Computed values

crystal	space group	theory	theoretical band gap [eV]	measured
ScLiS₂	P4/mmm, no. 123	HSE06	0.93	-
BOF	P6₃, no. 173	HSE06	10.83	-
BiZrCs₂As	C2/m, no. 12	HSE06	0.92	-
CdSO₄	Cmcm, no. 63	HSE06	5.12	-
Mg2TaN3	C2/m	HSE06	2.18	-
Cs2BaPa2O7	I4/mmm	an optimally tuned hybrid with spin-orbit coupling	5.26	-
MoCa₃O₆	P2₁/c, no. 14	HSE06	3.80	-
AcMn₂LaO₆	R32, no. 155	r²SCAN	0.00	-
Al₂RuTh	Cmcm, no. 63	PBE	0.00	-
Mg₄Se₃	P4̄3m, no. 215	r2SCANh	1.24	-
CsNaAu	P-3m1	HSE06	0.00	-
ordered Bi₂Te₀.₅Se₂.₅	Pm, no. 6	HSE06	0.63	-
CdCN2	R-3m	HSE06	3.63	-
Sc(SO4)Br	C2/c	evGW0	7.35	-
AlO₂H	Pmn2₁, no. 31	HSE06	7.69	-
InMgPTe	Pmn2₁, no. 31	HSE06 with spin-orbit coupling	1.92	-
ordered Ba₀.₇₅Sr₀.₂₅B₂O₄	P2, no. 3	r²SCAN	5.28	-
NaCs₂SbF₆	Fm3̄m, no. 225	HSE06	5.48	-
ordered Cs₁.₇₅Na₁.₂₅Se	F4̄3m, no. 216	PBE	0.25	-
TlCsCl₂	Fm3̄m, no. 225	HSE06	4.88	-
Ba2Ga3GeH3	P3m1	HSE06	0.00	-
Ba2CuAlS4	I-4	HSE06	2.67	-
anti-La2O3-type Mg₃N₂	-	r²SCAN	2.34	Mg3N2 (anti-bixbyite, Ia-3): band gap 2.8 eV
Pt₅Pd₂Gd₂	C2, no. 5	r²SCAN	0.00	-